Simulation summary

Task: estimate the r²SCAN+rVV10 result for the initially bare (100) surface of ZrN after replacing 2.4 N per nm² with 3 Cl each (0.84 nm^2 surface supercell) (remark: from a provisional projection).
Answer: initial-state average ICOHP of the back bonds to N left unbroken, for surface Zr that gains 2 added Cl neighbors -3.73 eV and back-bond strength as mean ICOHP after modification, intact Zr–N bonds of surface Zr bonded to 2 added Cl -3.52 eV

Q: What does r²SCAN+rVV10 give for initially bare GaN(10-10), after replacing 2 N by 3 O at 6.1 places per nm² (0.99 nm² cell) (remark: from a provisional projection)?
A: The initial-state average ICOHP of the back bonds to N left unbroken, for surface Ga that gains 1 added O neighbors is -5.91 eV and the back-bond strength as mean ICOHP after modification, intact Ga–N bonds of surface Ga bonded to 1 added O is -5.69 eV.